First-principles data

Q: What does rev-vdW-DF2 give for an ultrathin sheet of Mo$_2$WSe$_6$ (Cm) (2 layers) (remark: doubtful)?
A: The CBM depth below vacuum is 4.1 eV.

Task: estimate the rVV10 result for the (11-20) surface of Cs2KI3 (P-3m1) (10.5 Å film).
Answer: CBM depth below vacuum 2.1 eV

Task: estimate the r²SCAN+rVV10 result for an ultrathin sheet of Mo$_2$WSe$_3$Te$_3$ (remark: doubtful).
Answer: CBM depth below vacuum 3.6 eV

Q: What does PBEsol give for the (11$\bar{2}$0) facet of HgCaBr$_2$ (R$\bar{3}$m) (10.4 Å film)?
A: The CBM depth below vacuum is 2.7 eV.

Task: estimate the LDA+U result for the (001) facet of ZnCa$_2$O$_3$ (Immm) (14.5 Å film).
Answer: CBM depth below vacuum 1.6 eV

Q: What does rVV10 give for an ultrathin sheet of antimony phosphide (R3m) (1 layer) (remark: doubtful)?
A: The CBM depth below vacuum is 3.6 eV.

Q: What does HISS give for the (11-20) surface of CdHg3Te4 (R3m) (4.6 Å film)?
A: The CBM depth below vacuum is 3.4 eV.

Q: What does PBEsol+U+SOC give for the (101) surface of K2MnCl4Br2 (I4/mmm) (5.7 Å film)?
A: The CBM depth below vacuum is 5.8 eV.

Task: estimate the r2SCAN result for the (100) facet of SrCl$_4$ (P$\bar{1}$) (5.1 Å film).
Answer: CBM depth below vacuum 4.9 eV

Task: estimate the r2SCAN result for the (001) facet of rock-salt strontium polonide (13.5 Å film).
Answer: CBM depth below vacuum 2.4 eV

Q: What does LDA give for the (110) surface of Pb3SnS2Se2 (P4/mmm) (6.0 Å film)?
A: The CBM depth below vacuum is 3.3 eV.

Task: estimate the HSE06+D3 result for a sheet of Sb2STe2 (P2/m) (1 layer).
Answer: CBM depth below vacuum 4.6 eV

Task: estimate the r2SCAN result for the (010) facet of strontium orthogermanate (Fddd) (7.8 Å film).
Answer: CBM depth below vacuum 2.5 eV

Task: estimate the HSE06 result for the (11$\bar{2}$0) facet of Cd$_4$BeSSe$_4$ (R3m) (6.2 Å film).
Answer: CBM depth below vacuum 3.7 eV

Task: estimate the SG4 result for a (10$\bar{1}$0)-oriented film of AgLaCs$_2$I$_6$ (about 7 Å thick, with Cl for the outermost I).
Answer: CBM depth below vacuum 2.0 eV

Q: What does r²SCAN+D3(BJ) give for an ultrathin sheet of InGeTe (R$\bar{3}$m) (2 layers)?
A: The CBM depth below vacuum is 5.0 eV.

Q: What does r2SCAN give for the (11-20) surface of RbLuO2 (P63/mmc) (6.8 Å film)?
A: The CBM depth below vacuum is 0.8 eV.

Task: estimate the r²SCAN+rVV10 result for the (001) facet of NiBa$_2$N$_2$ (I4/mmm) (12.6 Å film).
Answer: CBM depth below vacuum 1.0 eV

Q: What does LDA give for an ultrathin sheet of PtSnO$_4$?
A: The CBM depth below vacuum is 5.7 eV.

Task: estimate the r2SCAN result for the (11$\bar{2}$0) facet of VNb$_3$N$_4$ (P3m1) (4.7 Å film).
Answer: CBM depth below vacuum 3.4 eV

Task: estimate the HSE06 result for the (010) facet of ZnCaSrP$_2$ (Cmc2$_1$) (8.0 Å film).
Answer: CBM depth below vacuum 1.6 eV

Task: estimate the HISS result for the (100) facet of AlGa$_2$N$_2$P (Imm2) (5.1 Å film).
Answer: CBM depth below vacuum 3.7 eV

Q: What does r2SCAN give for a (110)-oriented film of MgSbSe$_2$Br (about 11 Å thick (on the ordered crystal's own axes), with Cl for the outermost Br)?
A: The CBM depth below vacuum is 4.1 eV.

Q: What does HISS give for the (001) surface of TlNiO3 (Pnma) (10.4 Å film) (remark: doubtful)?
A: The CBM depth below vacuum is 6.5 eV.